First-principles data

According to rev-vdW-DF2 on r2SCAN+rVV10 geometries, one H2O molecule on free-standing graphene with a four-atom hole (one C and its three neighbours) (at the transition state for passing through) (remark: the spin state depends on the k-mesh) has a net magnetic moment of 0.70 μ_B. According to rev-vdW-DF2, Cl loss from AlCl3* to give AlCl2* and Cl* on the Al-terminated (110) facet of Al3Ti already carrying 8.6 Br adatoms per nm² (surface cell area 1.4 nm²) (remark: this method missed its lab check on clean surfaces' barriers; the layer has a lower arrangement that the search missed; the surface itself rearranges; the layer rearranges into a higher form than its reference, and a lower one may exist; may include a further rebuilding of the surface; only an estimate, as no saddle converged) has an ETS relative to the gas-phase reactant of 0.36 eV. At the r2SCAN ΔSCF level, a defect pair of Si on the Zr site and Si on the Zr site (Si_Zr–Si_Zr) in monoclinic ZrO2 (space group P21/c) (charge 0, atom: Si with 4 O at 1.65 to 1.67 Å, part of the defect) (remark: such values missed their lab check; the frozen core may make Si's shifts 10 to 20% too large) shows a Si 2p core-level binding energy shift relative to substitutional Si on the Zr site in charge state 0 of -0.55 eV, an initial-state component of the Si 2p XPS chemical shift, referenced to silicon substituting for zirconium in the 0 charge state of -0.64 eV and a final-state screening term in ΔEB(Si 2p) relative to Si_Zr(q = 0) of 0.09 eV. According to r2SCAN meta-GGA, a defect pair of B on the Si site and a N antisite on the O site (B_Si–N_O) in sinoite (Si2N2O) (ground-state structure at each charge state q) (remark: the supercell may bias an open shell's anisotropy; not checked against measurements) has a biaxial strain coefficient of the formation energy ((001) plane, tensile strain positive) in charge state +1, Fermi energy at the valence-band maximum of 10 meV/% and a slope of defect formation energy vs. tensile strain, uniaxial stress along [100], charge +1, Fermi level at the valence band edge of 21 meV/%.